Simulation summary

transition-state theory on HSE06-D3(BJ)//r2SCAN+rVV10 run on amorphous Si3N4, surface groups: 4.3 NH2/nm² + 4.3 NH/nm², reaction [C2H3O2]* + Ru(acac)3 → acac* + [C2H3O2]Ru(acac)2 (Ru(acac)3 = tris(acetylacetonato)ruthenium) at a full inhibitor layer of acetic acid (bound by AcOH + NH2* → C2H3O2* + NH3; 4.3 per nm²), A = 1.16 nm², P = 10 Pa (remark: not checked against measurements; crowded by its periodic images; from a constrained structure, not a true saddle; its edge-sharing tetrahedra may be unusually reactive; one patch of a glass that a learned potential made; the final products' energy is unknown; the slab has a lower form; with estimated vibrations) finished: log10 of the net rate per site in s⁻¹ at 150 °C, ignoring competing reactions = -46.4, log10 of the net rate per site in s⁻¹ at 250 °C, ignoring competing reactions = -38.2, log10 of the net rate per site in s⁻¹ at 350 °C, ignoring competing reactions = -32.7